DFT results

| Crystal | Space group | Theory | Net moment [μB/atom] |
|---|---|---|---|
| Pd5AgP | P4/mmm | r2SCAN | 0.00 |